- CF₂ adsorption complex on clean Ir(111), coverage 0.98 × 10¹⁴ cm⁻², molecular state: rev-vdW-DF2 shortest bond from adsorbate C to surface Ir 2.07 Å